1. Ti4RhPd (P4/mmm), (101) surface, 11.6 Å film: DFT (LDA) density of states N(E) averaged over approximately E$_F$ ± 0.2 eV 0.902 states/eV per atom
2. TaAl (I4$_1$/amd, tetragonal): DFT-HSE06 density of states N(E) averaged over approximately E$_F$ ± 0.4 eV 0.452 states/eV per atom
3. MnRhCoSi (F$\bar{4}$3m, cubic): DFT-PBEsol density of states N(E) averaged over approximately E$_F$ ± 0.4 eV 0.392 states/eV per atom, spin polarization near the Fermi level 36.14 %, largest local magnetic moment (spin contribution) 3.295 Bohr magnetons
4. SrCaTa$_2$N$_2$O$_4$ (Pm, monoclinic): DFT (LDA) (remark: doubtful: it includes the strain energy of another functional's geometry) energy relative to the composition-weighted average of SrTaNO$_2$ and CaTaNO$_2$ in their Pmc21 forms 8.051 meV atom⁻¹
5. Hf$_8$C$_2$N$_3$ (C2/m, monoclinic): TM (remark: doubtful: it includes the strain energy of another functional's geometry) E$_{form}$ -1.21 eV/atom
6. La$_6$NiSn$_2$ (Fm$\bar{3}$m, cubic), Zn$_{Ni}$, 1 in every 4 substituted: HISS density of states N(E) averaged over approximately E$_F$ ± 0.4 eV 0.842 states/eV per atom
7. Sc$_4$RuCo (I422, tetragonal), (100) face, film 15.6 angstroms in thickness: r2SCAN+rVV10 calculated E$_{gap}$ 0.00 eV
8. Na2PbMnCl6 (R3), S substituting for Cl (site 1 of 2), 1 in 24: r2SCAN+rVV10 (remark: doubtful: it includes the strain energy of another functional's geometry) substitution energy E$_{sub}$ 2.52 eV
9. Bi$_2$AsS$_2$ (C2/m, monoclinic), (010) face, film 8.1 angstroms in thickness: DFT-r2SCAN (remark: doubtful: the gap is so narrow that the bands may be crossed or inverted) calculated minimum direct energy gap 0.138 eV
10. Cs$_2$In$_2$As$_2$O (C2/m, monoclinic): DFT (LDA) m$_e$* 0.14 m₀
11. Ag$_2$Cr$_3$TaS$_8$ (R$\bar{3}$m, rhombohedral): PBEsol+DMFT highest long-lived on-site d-electron moment in the paramagnetic (PM) phase 3.135 Bohr magnetons, largest instantaneous d-shell magnetic moment 3.344 Bohr magnetons
12. ZrHfSi$_2$Bi$_2$ (P4mm, tetragonal): DFT-r2SCAN unit-cell parameter a 3.820 Å, c 8.776 Å, density ρ 9.644 g/cm^3, nearest-neighbor distance averaged over all atoms 2.836 Å, mean Hf–neighbor distance (9 nearest neighbors) 2.944 Å
13. delafossite CuGaO$_2$, Re$_{Ga}$, Re doping level: 7.69%: DFT-r2SCAN (remark: doubtful: the moment doesn't fit the electron count, so bands are partly filled on this k-mesh) total magnetic moment per cell 2.518 Bohr magnetons, largest local magnetic moment (spin contribution) 1.496 Bohr magnetons
14. Y$_4$ScSe$_7$ (Cm, monoclinic), neutral Sc$_{Y}$ (site 2 of 4), supercell size: 36 atoms, reference: pure elements: DFT-PBEsol defect formation enthalpy ΔH$_f$ 0.44 eV
15. Rh$_3$In$_2$S$_2$ shandite: DFT-r2SCAN bulk elastic modulus 111 GPa
16. Y$_5$Sb$_3$ (P6$_3$/mcm, hexagonal), neutral v$_{Y}$ (15-fold site), 32-atom host supercell, Sb-rich regime: r2SCAN+SOC (remark: doubtful: it includes the strain energy of another functional's geometry) defect formation enthalpy ΔH$_f$ 0.43 eV
17. BGe$_5$N$_8$ (P1, triclinic), far configuration: PBEsol+D3 (remark: doubtful: it includes the strain energy of another functional's geometry) E$_{int}$ of the pair (< 0 for attraction) -0.140 eV
18. MgGaAs (C2): DFT-PBEsol (remark: doubtful: the gap is so narrow that the bands may be crossed or inverted) calculated minimum direct energy gap 0.198 eV
19. Mg$_4$Hg$_6$Te$_5$S$_3$Se$_2$ (C2, monoclinic): DFT-r2SCAN reciprocal of the direction-averaged inverse hole effective mass 0.196 m₀, energy relative to the composition-weighted average of Mg$_2$Hg$_3$S$_4$Se and Mg$_2$Hg$_3$Te$_4$Se in their I$\bar{4}$m2 forms 33.16 meV atom⁻¹
20. VPt3S8 (P-3m1), Ta substituting for Pt (site 1 of 2), 1 in 9: DFT-r2SCAN (remark: doubtful: it includes the strain energy of another functional's geometry) substitution energy E$_{sub}$ -1.14 eV
21. FeSi (Pm-3m), Os substituting for Fe, 6.25% Os: r2SCAN+SOC density of states N(E) averaged over approximately E$_F$ ± 0.4 eV 0.386 states/eV per atom
22. W$_2$N (P6$_3$/mmc, hexagonal), S$_{N}$, 1 in every 8 substituted: DFT-HSE06 substitution energy E$_{sub}$ 1.83 eV
23. cubic CaSiO3 perovskite (Pm-3m), Au substituting for Ca, 1 in 8: DFT-r2SCAN unit-cell parameter a 3.582 Å, relative change in mean atomic volume 0.523 %
24. Cr$_4$SnSe$_8$ (F$\bar{4}$3m, cubic), neutral Sn$_{Cr}$, supercell size: 26 atoms, reference: pure elements: DFT-r2SCAN defect formation enthalpy ΔH$_f$ 1.22 eV